Simulation summary

non-crystalline In–Ga–Zn oxide with [In]:[Ga]:[Zn] = 1:3:2, O atom (neighbours Ga at 1.84 Å (which has 4 O), Ga at 1.84 Å (3 O), Ga at 2.03 Å (5 O); 3.23 Å from the defect) at an O vacancy holding one H (charge 0; as H on metal; the missing O was bonded to 2 Ga and 1 Zn; nearest metals Ga at 1.6 Å, Ga at 1.9 Å, Zn at 2.2 Å, Ga at 3.2 Å and Ga at 3.3 Å) by r2SCAN (remark: a learned potential made the glass; this form is never the stable one in HSE06) → Ns↑ − Ns↓ in the atom's PAW sphere 0.006 electrons, p contribution to the atom's net spin in its projector augmented-wave (PAW) sphere 0.044 electrons
amorphous InGaZnO4 of low density (5.53 g/cm³), O atom (neighbours Zn at 1.88 Å (which has 2 O), Zn at 1.90 Å (4 O), In at 2.14 Å (5 O); 3.37 Å from the defect) at an O vacancy holding one H (charge 0; as H on metal; the missing O was bonded to 2 In, 1 Ga and 1 Zn; nearest metals Zn at 1.6 Å, In at 2.1 Å, In at 2.7 Å, Ga at 3.2 Å and Zn at 3.5 Å) by HSE06 on r2SCAN geometries (remark: a learned potential made the glass; this form is never the stable one in HSE06) → Ns↑ − Ns↓ in the atom's PAW sphere 0.004 electrons, p contribution to the atom's net spin in its projector augmented-wave (PAW) sphere 0.045 electrons
gallium zinc oxide (amorphous, 2 Ga per 1 Zn), Ga atom (neighbours O at 1.85, 1.88 and 1.89 Å; nearest metal Ga at 3.04 Å; 1.84 Å from the defect) with the most spin in its sphere at an O vacancy holding one H (charge 0; as H on metal; the missing O was bonded to 2 Ga and 1 Zn; nearest metals Ga at 1.8 Å, Ga at 2.1 Å, Zn at 2.4 Å, Ga at 3.6 Å and Ga at 3.6 Å) by LAK on r2SCAN geometries (remark: a learned potential made the glass; it may ionize in a larger cell; this form is never the stable one in HSE06) → Ns↑ − Ns↓ in the atom's PAW sphere 0.193 electrons, p contribution to the atom's net spin in its projector augmented-wave (PAW) sphere 0.116 electrons, atomic d spin population ρd within the PAW radius -0.001 electrons
gallium zinc oxide (amorphous, 1 Ga per 5 Zn), O atom (neighbours Ga at 1.85 Å (which has 3 O), Zn at 2.01 Å (4 O), Zn at 2.06 Å (4 O), Zn at 2.08 Å (4 O); 2.84 Å from the defect) at an O vacancy (charge +1; the missing O was bonded to 2 Ga and 1 Zn; nearest metals Ga at 1.6 Å, Ga at 1.9 Å, Zn at 2.2 Å, Zn at 3.0 Å and Zn at 3.4 Å) by HSE06 on r2SCAN geometries (remark: a learned potential made the glass; the structure isn't a minimum in HSE06; this form is never the stable one in HSE06) → Ns↑ − Ns↓ in the atom's PAW sphere 0.004 electrons, p contribution to the atom's net spin in its projector augmented-wave (PAW) sphere 0.046 electrons
amorphous In-Ga-Zn oxide (In:Ga:Zn = 4:2:3), In atom (neighbours O at 2.14, 2.15, 2.16, 2.17, 2.21 and 2.27 Å; nearest metal Zn at 3.20 Å; 4.55 Å from the defect) at an O vacancy (charge +1; the missing O was bonded to 2 In and 2 Zn; nearest metals In at 1.9 Å, Zn at 2.2 Å, In at 2.3 Å, Zn at 2.6 Å and In at 3.4 Å) by HSE06 on r2SCAN geometries (remark: a learned potential made the glass; this form is never the stable one in HSE06) → Ns↑ − Ns↓ in the atom's PAW sphere 0.001 electrons, p contribution to the atom's net spin in its projector augmented-wave (PAW) sphere 0.001 electrons, atomic d spin population ρd within the PAW radius 0.001 electrons
Ga₂O₃ (amorphous), Ga atom (neighbours O at 1.87, 1.90, 1.99 and 2.01 Å; nearest metal Ga at 2.75 Å; 2.1 Å from the defect) with the most spin in its sphere at interstitial H (charge 0; as a hydroxyl; nearest metals Ga at 2.1 Å, Ga at 2.5 Å, Ga at 2.6 Å, Ga at 3.0 Å and Ga at 3.0 Å) by r2SCAN (remark: a learned potential made the glass; it may ionize in a larger cell; this form is never the stable one in HSE06) → Ns↑ − Ns↓ in the atom's PAW sphere 0.125 electrons, p contribution to the atom's net spin in its projector augmented-wave (PAW) sphere 0.098 electrons, atomic d spin population ρd within the PAW radius 0.011 electrons
indium zinc oxide (amorphous, 1 In per 3 Zn), In atom (neighbours O at 2.12, 2.12, 2.16, 2.25, 2.36 and 2.41 Å; nearest metal In at 3.33 Å; 2.87 Å from the defect) at interstitial H (charge 0; as H on metal; nearest metals Zn at 1.7 Å, Zn at 1.8 Å, Zn at 2.8 Å, Zn at 2.9 Å and In at 2.9 Å) by LAK on r2SCAN geometries (remark: a learned potential made the glass; the structure isn't a minimum in HSE06; this form is never the stable one in HSE06) → Ns↑ − Ns↓ in the atom's PAW sphere -0.001 electrons, p contribution to the atom's net spin in its projector augmented-wave (PAW) sphere -0.002 electrons, atomic d spin population ρd within the PAW radius 0.000 electrons
non-crystalline In–Ga–Zn oxide with [In]:[Ga]:[Zn] = 1:4:1, H atom (neighbours Ga at 1.87 Å (which has 4 O); nearest O at 2.55 and 2.75 Å; H at 0.908 Å) at an O vacancy holding two H (charge +1; as H2; the missing O was bonded to 1 In and 2 Ga; nearest metals Ga at 2.1 Å, In at 2.5 Å, Ga at 2.6 Å, Ga at 2.9 Å and Ga at 3.4 Å) by HSE06 on r2SCAN geometries (remark: a learned potential made the glass; this form is never the stable one in HSE06) → Ns↑ − Ns↓ in the atom's PAW sphere 0.069 electrons
indium zinc oxide (amorphous, 2 In per 1 Zn), Zn atom (neighbours O at 1.94, 1.95, 2.02 and 2.05 Å; H at 1.85 Å; nearest metal Zn at 2.75 Å; 1.85 Å from the defect) at interstitial H (charge 0; as H on metal; nearest metals Zn at 1.8 Å, Zn at 1.9 Å, Zn at 2.4 Å, In at 2.6 Å and In at 2.9 Å) by HSE06 on r2SCAN geometries (remark: a learned potential made the glass; the structure isn't a minimum in HSE06; this form is never the stable one in HSE06) → Ns↑ − Ns↓ in the atom's PAW sphere -0.012 electrons, p contribution to the atom's net spin in its projector augmented-wave (PAW) sphere -0.003 electrons, atomic d spin population ρd within the PAW radius 0.046 electrons
amorphous In-Ga-Zn oxide (In:Ga:Zn = 1:1:2), In atom (neighbours O at 2.05, 2.09, 2.13, 2.17 and 2.21 Å; nearest metal Zn at 3.03 Å; 4.07 Å from the defect) at an O vacancy (charge +1; the missing O was bonded to 3 In and 1 Zn; nearest metals Zn at 1.9 Å, In at 2.1 Å, In at 2.4 Å, In at 2.7 Å and Zn at 3.6 Å) by HSE06 on r2SCAN geometries (remark: a learned potential made the glass; it may ionize in a larger cell; this form is never the stable one in HSE06) → Ns↑ − Ns↓ in the atom's PAW sphere 0.009 electrons, p contribution to the atom's net spin in its projector augmented-wave (PAW) sphere 0.003 electrons, atomic d spin population ρd within the PAW radius 0.001 electrons
non-crystalline In–Ga–Zn oxide with [In]:[Ga]:[Zn] = 5:1:6, O atom (neighbours Zn at 1.92 Å (which has 4 O), In at 2.05 Å (6 O), Zn at 2.11 Å (4 O), In at 2.22 Å (6 O); 2.54 Å from the defect) at interstitial H (charge 0; as H on metal; nearest metals Zn at 1.7 Å, In at 2.3 Å, In at 2.5 Å, In at 3.1 Å and Zn at 3.2 Å) by LAK on r2SCAN geometries (remark: a learned potential made the glass; the structure isn't a minimum in HSE06; this form is never the stable one in HSE06) → Ns↑ − Ns↓ in the atom's PAW sphere 0.003 electrons, p contribution to the atom's net spin in its projector augmented-wave (PAW) sphere 0.089 electrons
gallium zinc oxide (amorphous, 1 Ga per 1 Zn), Ga atom (neighbours O at 1.88, 1.89, 1.95, 1.99 and 2.00 Å; nearest metal Ga at 3.11 Å; 5.58 Å from the defect) at an O vacancy holding one H (charge 0; as H on metal; the missing O was bonded to 2 Ga and 1 Zn; nearest metals Zn at 1.9 Å, Ga at 1.9 Å, Ga at 2.3 Å, Zn at 3.3 Å and Ga at 3.3 Å) by LAK on r2SCAN geometries (remark: a learned potential made the glass; this form is never the stable one in HSE06) → Ns↑ − Ns↓ in the atom's PAW sphere -0.001 electrons, p contribution to the atom's net spin in its projector augmented-wave (PAW) sphere -0.002 electrons, atomic d spin population ρd within the PAW radius 0.000 electrons